## Al3Na7O8 (P-1), neutral V_{Na} center (site 4 of 7), 36-atom cell
DFT (PBEsol) results
net spin moment of the cell: 1 μB
largest spin moment on one atom: 0.190 μB

## AlAsGaSb (P3m1), neutral As_{Sb} center, 36-atom cell
hybrid DFT (HSE06) results
theoretical widest gap near the Fermi level: 1.191 eV
theoretical gap between filled and empty levels: 1.191 eV

## Ca3Hf2O12Sn2Sr (P-4)
DFT (r2SCAN) results
remark: doubtful: it includes the strain energy of another functional's geometry
formation energy: -3.1 eV/atom

## CoBi2Se4 (R-3m), sheet, 2 layers
rev-vdW-DF2 results
magnetic moment: 0.1 μB/atom

## NbSeTe (P6_3mc), two-dimensional structure, 1 layer
DFT-LDA results
remark: doubtful
work function: 5.3 eV

## As2HfNi4 (001) surface (P4_2/mnm), 5.6 Å film
DFT (PBE) results
density of states within about 0.2 eV of the Fermi level: 0.935 states/eV per atom

## K2BrCl (P4/mmm), neutral Li interstitial, 32-atom cell
DFT (r2SCAN) results
theoretical widest gap near the Fermi level: 5.224 eV
theoretical gap between filled and empty levels: 0.000 eV

## BaCeO2F2 (R3m)
DFT (PBE) results
volume: 17 Å³/atom

## Sn2S3Se (Cm), sheet, 1 layer
PBE0@PBE results
theoretical smallest direct gap: 2.585 eV

## Ga2InN6Sc2Y (Cm)
PET-OMat-S (machine-learned potential) results
formation energy: -0.8 eV/atom

## La2AuZn (P4/mmm)
DFT (PBE) results
lattice constant a: 3.794 Å
lattice constant c: 7.471 Å
density: 8.340 g/cm³
mean distance to the nearest neighbour: 3.268 Å
shortest distance between two atoms: 3.268 Å

## Ga2KNaTe4 (I422)
DFT (PBEsol) results
electron effective mass: 0.22 m_e

## 2H-AgGaO2 (P63/mmc), N substituting for O, 6.25% N
DFT (PBE) results
remark: doubtful: the moment doesn't fit the electron count, so bands are partly filled on this k-mesh
net spin moment of the cell: 0.876 μB
largest spin moment on one atom: 0.135 μB

## SnTi2 (11-20) surface (P6_3/mmc), 9.4 Å film
DFT (PBE) results
remark: doubtful: it includes the strain energy of another functional's geometry
surface energy: 1.3 J/m2

## Mn2PAs (Pmc21)
DFT (PBEsol) results
lattice constant a: 3.244 Å
lattice constant b: 5.901 Å
lattice constant c: 5.272 Å
density: 7.100 g/cm³
mean distance to the nearest neighbour: 2.280 Å
shortest distance between two atoms: 2.236 Å

## PbBi2ZrO6 (R3), neutral Bi vacancy (site 2 of 2), 30-atom cell, from the pure elements
MACE-MPA-0+D3(BJ) (machine-learned potential) results
formation energy: 2.9 eV